First-principles data

[PBEsol on HSE06 geometries] nitrided SiO2 on Si0.75Ge0.25(110) pseudomorphically strained to Si, Si dangling bond (backed by two Si and one Ge) (charge -1; 0.3 Å into the Si0.75Ge0.25 from the interface; nearest its centre are Si at 0.0 Å, Si at 2.3 Å and Si at 2.4 Å) in a stack (remark: atoms' shifts narrowly missed their lab check; one small model of the interface): initial-state Si 2p binding-energy shift caused by the defect (mean over 2 atoms 4.1 Å from the defect's centre) = -0.36 eV, initial-state O 1s binding-energy shift caused by the defect (one atom 4.1 Å from the defect's centre) = -0.32 eV